DFT results

LAK + Boltzmann transport with a constant mean free path gives tetragonal zirconium dihydride (r2SCAN-optimized geometry) (remark: the same calculation in r2SCAN missed its lab check) an ordinary weak-field Hall coefficient at 295 K (negative if electron-like) (field along a) of -1.44 ×10⁻¹⁰ m³/C, an ordinary weak-field Hall coefficient at 295 K (negative if electron-like) (field along c) of -8.92 ×10⁻¹⁰ m³/C and an ordinary weak-field Hall coefficient at 295 K (negative if electron-like) (averaged over directions) of -3.93 ×10⁻¹⁰ m³/C.
LAK + Boltzmann transport with a constant mean free path gives As2 Cs1 Ru2 [#139] (r2SCAN-optimized geometry) (remark: the same calculation in r2SCAN missed its lab check; so anisotropic that a polycrystal's value can lie far from the mean) an ordinary weak-field Hall coefficient at 295 K (negative if electron-like) (field along a) of 4.47 ×10⁻¹⁰ m³/C, an ordinary weak-field Hall coefficient at 295 K (negative if electron-like) (field along c) of 5.66 ×10⁻¹⁰ m³/C and an ordinary weak-field Hall coefficient at 295 K (negative if electron-like) (averaged over directions) of 4.87 ×10⁻¹⁰ m³/C.
RPBE + Boltzmann transport with electron-phonon scattering gives L12 LaTl3 [#221] (remark: the same calculation in r2SCAN missed its lab check on Hall coefficients for a constant mean free path) an ordinary weak-field Hall coefficient at 295 K (negative if electron-like) of -3.37 ×10⁻¹⁰ m³/C and a phonon-limited Hall mobility at 295 K of 13 cm²/(V s).
r2SCAN + Boltzmann transport with a constant mean free path gives PtTl2 [I4/mcm] (r2SCAN structure) (remark: this method missed its lab check; a component's sign depends on the scattering that is assumed) an ordinary weak-field Hall coefficient at 295 K (negative if electron-like) (field along a) of -3.01 ×10⁻¹⁰ m³/C, an ordinary weak-field Hall coefficient at 295 K (negative if electron-like) (field along c) of -6.32 ×10⁻¹⁰ m³/C and an ordinary weak-field Hall coefficient at 295 K (negative if electron-like) (averaged over directions) of -4.11 ×10⁻¹⁰ m³/C.
r2SCAN + Boltzmann transport with a constant mean free path predicts that Cu1 Ge2 La1 [#63] (geometry optimized at the r²SCAN level, axis convention c < a < b) (remark: this method missed its lab check; the mean Hall coefficient's sign depends on the scattering that is assumed; the bands' parts of the mean Hall coefficient nearly cancel, so unequal scattering could change even its sign; so anisotropic that a polycrystal's value can lie far from the mean) has an ordinary weak-field Hall coefficient at 295 K (negative if electron-like) (field along a) of 0.266 ×10⁻¹⁰ m³/C, an ordinary weak-field Hall coefficient at 295 K (negative if electron-like) (field along b) of -1.60 ×10⁻¹⁰ m³/C, an ordinary weak-field Hall coefficient at 295 K (negative if electron-like) (field along c) of 0.688 ×10⁻¹⁰ m³/C and an ordinary weak-field Hall coefficient at 295 K (negative if electron-like) (averaged over directions) of -0.217 ×10⁻¹⁰ m³/C.
PBEsol + Boltzmann transport with a constant mean free path predicts that Ge1 Te1 Zr1 [#129] (r2SCAN-optimized geometry) (remark: the same calculation in r2SCAN missed its lab check; so anisotropic that a polycrystal's value can lie far from the mean) has an ordinary weak-field Hall coefficient at 295 K (negative if electron-like) (field along a) of -21.2 ×10⁻¹⁰ m³/C, an ordinary weak-field Hall coefficient at 295 K (negative if electron-like) (field along c) of 2.04 ×10⁻¹⁰ m³/C and an ordinary weak-field Hall coefficient at 295 K (negative if electron-like) (averaged over directions) of -13.5 ×10⁻¹⁰ m³/C.
PBEsol + Boltzmann transport with electron-phonon scattering predicts that PdCd [P4/mmm] (remark: the same calculation in r2SCAN missed its lab check on Hall coefficients for a constant mean free path; the functionals disagree on the Hall coefficient's sign) has an ordinary weak-field Hall coefficient at 295 K (negative if electron-like) (field along a) of -0.313 ×10⁻¹⁰ m³/C, an ordinary weak-field Hall coefficient at 295 K (negative if electron-like) (field along c) of 0.937 ×10⁻¹⁰ m³/C, an ordinary weak-field Hall coefficient at 295 K (negative if electron-like) (averaged over directions) of 0.104 ×10⁻¹⁰ m³/C and a phonon-limited Hall mobility at 295 K (from the means over directions) of 3.3 cm²/(V s).
LAK + Boltzmann transport with a constant mean free path predicts that Hg1 P1 Pd5 [#123] (r2SCAN-optimized geometry) (remark: the same calculation in r2SCAN missed its lab check; the mean Hall coefficient's sign depends on the scattering that is assumed) has an ordinary weak-field Hall coefficient at 295 K (negative if electron-like) (field along a) of 1.84 ×10⁻¹⁰ m³/C, an ordinary weak-field Hall coefficient at 295 K (negative if electron-like) (field along c) of 1.67 ×10⁻¹⁰ m³/C and an ordinary weak-field Hall coefficient at 295 K (negative if electron-like) (averaged over directions) of 1.78 ×10⁻¹⁰ m³/C.
r2SCAN + Boltzmann transport with electron-phonon scattering predicts that Ni1 P3 Si2 [#44] (cell edges ordered a < c < b) (remark: this method missed its lab check on Hall coefficients for a constant mean free path; so anisotropic that a polycrystal's value can lie far from the mean) has an ordinary weak-field Hall coefficient at 295 K (negative if electron-like) (field along a) of 42.8 ×10⁻¹⁰ m³/C, an ordinary weak-field Hall coefficient at 295 K (negative if electron-like) (field along b) of 14.1 ×10⁻¹⁰ m³/C, an ordinary weak-field Hall coefficient at 295 K (negative if electron-like) (field along c) of 11.8 ×10⁻¹⁰ m³/C, an ordinary weak-field Hall coefficient at 295 K (negative if electron-like) (averaged over directions) of 22.9 ×10⁻¹⁰ m³/C and a phonon-limited Hall mobility at 295 K (from the means over directions) of 63 cm²/(V s).
PBEsol + Boltzmann transport with a constant mean free path gives Ba1 Pb1 [#63] (geometry optimized at the r²SCAN level, axis convention c < a < b) (remark: the same calculation in r2SCAN missed its lab check; a component's sign depends on the scattering that is assumed; so anisotropic that a polycrystal's value can lie far from the mean) an ordinary weak-field Hall coefficient at 295 K (negative if electron-like) (field along a) of -29.4 ×10⁻¹⁰ m³/C, an ordinary weak-field Hall coefficient at 295 K (negative if electron-like) (field along b) of 4.81 ×10⁻¹⁰ m³/C, an ordinary weak-field Hall coefficient at 295 K (negative if electron-like) (field along c) of -26.1 ×10⁻¹⁰ m³/C and an ordinary weak-field Hall coefficient at 295 K (negative if electron-like) (averaged over directions) of -16.9 ×10⁻¹⁰ m³/C.
PBEsol + Boltzmann transport with a constant relaxation time gives Ge2 Ni1 Sr1 [#63] (geometry optimized at the r²SCAN level, axis convention c < a < b) (remark: the same calculation in r2SCAN missed its lab check on Hall coefficients for a constant mean free path; a component's sign depends on the scattering that is assumed; so anisotropic that a polycrystal's value can lie far from the mean) an ordinary weak-field Hall coefficient at 295 K (negative if electron-like) (field along a) of 4.08 ×10⁻¹⁰ m³/C, an ordinary weak-field Hall coefficient at 295 K (negative if electron-like) (field along b) of 0.585 ×10⁻¹⁰ m³/C, an ordinary weak-field Hall coefficient at 295 K (negative if electron-like) (field along c) of 0.459 ×10⁻¹⁰ m³/C and an ordinary weak-field Hall coefficient at 295 K (negative if electron-like) (averaged over directions) of 1.71 ×10⁻¹⁰ m³/C.
LAK + Boltzmann transport with a constant mean free path predicts that Ba1 Ga1 Ge1 [#194] (r2SCAN-optimized geometry) (remark: the same calculation in r2SCAN missed its lab check; a component's sign depends on the scattering that is assumed) has an ordinary weak-field Hall coefficient at 295 K (negative if electron-like) (field along a) of -2.24 ×10⁻¹⁰ m³/C, an ordinary weak-field Hall coefficient at 295 K (negative if electron-like) (field along c) of -3.94 ×10⁻¹⁰ m³/C and an ordinary weak-field Hall coefficient at 295 K (negative if electron-like) (averaged over directions) of -2.81 ×10⁻¹⁰ m³/C.
LAK + Boltzmann transport with a constant mean free path predicts that MgCd [Pmma] (r2SCAN structure, axes b < a < c) (remark: the same calculation in r2SCAN missed its lab check) has an ordinary weak-field Hall coefficient at 295 K (negative if electron-like) (field along a) of 1.84 ×10⁻¹⁰ m³/C, an ordinary weak-field Hall coefficient at 295 K (negative if electron-like) (field along b) of 1.40 ×10⁻¹⁰ m³/C, an ordinary weak-field Hall coefficient at 295 K (negative if electron-like) (field along c) of 2.48 ×10⁻¹⁰ m³/C and an ordinary weak-field Hall coefficient at 295 K (negative if electron-like) (averaged over directions) of 1.91 ×10⁻¹⁰ m³/C.
PBEsol + Boltzmann transport with electron-phonon scattering gives L12 ScPt3 (remark: the same calculation in r2SCAN missed its lab check on Hall coefficients for a constant mean free path) an ordinary weak-field Hall coefficient at 295 K (negative if electron-like) of 2.35 ×10⁻¹⁰ m³/C and a phonon-limited Hall mobility at 295 K of 16 cm²/(V s).
PBEsol + Boltzmann transport with a constant mean free path gives KC8 [Fddd] (r2SCAN structure, axes a < b < c) (remark: the same calculation in r2SCAN missed its lab check; a component's sign depends on the scattering that is assumed; so anisotropic that a polycrystal's value can lie far from the mean) an ordinary weak-field Hall coefficient at 295 K (negative if electron-like) (field along a) of -13.5 ×10⁻¹⁰ m³/C, an ordinary weak-field Hall coefficient at 295 K (negative if electron-like) (field along b) of -4.03 ×10⁻¹⁰ m³/C, an ordinary weak-field Hall coefficient at 295 K (negative if electron-like) (field along c) of 0.273 ×10⁻¹⁰ m³/C and an ordinary weak-field Hall coefficient at 295 K (negative if electron-like) (averaged over directions) of -5.75 ×10⁻¹⁰ m³/C.
HSE06 + Boltzmann transport with a constant relaxation time gives Ba1 Cd11 [#141] (r2SCAN-optimized geometry) (remark: the same calculation in r2SCAN missed its lab check on Hall coefficients for a constant mean free path; the mean Hall coefficient's sign depends on the scattering that is assumed) an ordinary weak-field Hall coefficient at 295 K (negative if electron-like) (field along a) of -2.16 ×10⁻¹⁰ m³/C, an ordinary weak-field Hall coefficient at 295 K (negative if electron-like) (field along c) of -3.67 ×10⁻¹⁰ m³/C and an ordinary weak-field Hall coefficient at 295 K (negative if electron-like) (averaged over directions) of -2.66 ×10⁻¹⁰ m³/C.